{"formula": "monoclinic HfO2", "sg": "P21/c, No. 14", "case": "defect pair of a substitutional Sn impurity at the Hf site and interstitial N (Sn_Hf–N_i), charge 0, spin 1/2, about C1 symmetry, nucleus: Sn with 5 O at 2.02 to 2.14 Å and 1 N at 2.09 Å, part of the defect, 2.09 Å from the atom with the most spin", "xc": "HSE06", "∫(ρ↑ − ρ↓) dV over the atom's Voronoi cell [electrons]": -0.003, "l = 0 projected spin population in the atom's PAW sphere [electrons]": -0.005, "p-projected spin magnetization within the atom's PAW sphere [electrons]": -0.003, "d-projected spin magnetization within the atom's PAW sphere [electrons]": 0.002, "f-orbital spin population in the atom's PAW sphere [electrons]": 0.002}